DFT results

We ran r2SCAN meta-GGA on TiGe2O6 [P42/mnm] and found that its hole self-trapping energy is 0.03 eV and its depth of the self-trapped hole's level is 0.72 eV. When Ba5O9Sr2 [I4/mmm, no. 139] is calculated with r2SCAN meta-GGA, the density is 5.60 g/cm³, the energy above competing phases is 36 meV/atom and the cohesive energy is 4.98 eV/atom. We ran HSE06 hybrid DFT on BeGa2P2Se [Pmn2_1, no. 31] and found that its formation energy is -0.6 eV per atom. When Sc3Mg6ReAu8Sn9 [Imm2] is calculated with r2SCAN meta-GGA, the bulk modulus is 85 GPa. We ran a fit to the RPA's screening (on r²SCAN's bands) on HgO40Si8Sr23 [P2, no. 3] and found that its inverse range of the screening is 1.39 Å⁻¹. When BaO6TeTi [Pnma, no. 62] is calculated with r2SCAN meta-GGA, the formation energy is -2.4 eV per atom. We ran r2SCAN meta-GGA on Ge7Ir3 [Im-3m, no. 229] and found that its bulk modulus is 163 GPa. When LaPd3Si2 [P6/mmm] is calculated with r2SCAN meta-GGA, the density is 8.02 g/cm³, the energy above competing phases is 146 meV/atom, the cohesive energy is 5.02 eV/atom and the states at Fermi level is 0.88 per eV per atom. We ran r²SCAN+rVV10 on GaO8Ti2V [Pc, no. 7] and found that its formation energy is -2.9 eV per atom. When Cs3RbH2 [R-3m] is calculated with r²SCAN+rVV10, the formation energy is -0.1 eV per atom. When a (130)-oriented surface of GaNTa3 [Cmcm, no. 63] is calculated with RPBE, the adsorption energy of H by RPBE is -0.71 eV, the adsorption energy of N by RPBE is -1.45 eV and the adsorption energy of H less that of N by RPBE is 0.74 eV. We ran r2SCAN meta-GGA on SrMg30B42 [P-62m] and found that its volume is 12 Å³ per atom. We ran r²SCAN+rVV10 on Ga3AsS3 [Cmc21] and found that its bulk modulus is 50 GPa. When Cu3InKNi3O28P8 [P2, no. 3] is calculated with r²SCAN+U, the shear modulus is 55 GPa and the Young's modulus is 143 GPa. When Ta2Te2V [I4/mmm, no. 139] is calculated with r²SCAN+rVV10, the density is 10.37 g/cm³, the cohesive energy is 5.58 eV/atom and the states at Fermi level is 0.623 per eV per atom. When disodium tin trioxide [C2/c, no. 15] is calculated with r2SCAN meta-GGA, the volume is 12 Å³ per atom. When ordered In0.5Al0.5Sb0.0625As0.9375 [P222_1, no. 17] is calculated with r²SCAN+rVV10, the magnetic moment is 0.0 μB per atom. We ran r2SCAN meta-GGA on AlZn2 [I4/mmm, no. 139] and found that its formation energy is 0.0 eV per atom. When a (100)-oriented surface of lutetium digermanate [P4_12_12, no. 92] is calculated with r2SCAN meta-GGA, the surface energy is 1.6 J/m². When Ba16TiOsW6O40 [P1] is calculated with r2SCAN meta-GGA, the magnetic moment is 0.0 μB per atom. We ran a fit to the RPA's screening (on r²SCAN's bands) on GeSSe [P-1, no. 2] and found that its inverse range of the screening is 1.19 Å⁻¹. We ran DFT (PBEsol) on C8In5Nb3Ta9 [Pmm2, no. 25] and found that its volume is 14 Å³ per atom. When the (100) surface of Mo9Zn7Al20 [C2/m] is calculated with the study of adsorption in HSE06 (starting from r²SCAN's structures), the adsorption energy of H by HSE06 is -0.62 eV, the adsorption energy of N by HSE06 is -0.90 eV and the adsorption energy of H less that of N by HSE06 is 0.28 eV. When AlH3Mo3N8OSi2 [Cm, no. 8] is calculated with HSE06 hybrid DFT, the theoretical band gap is 2.3 eV.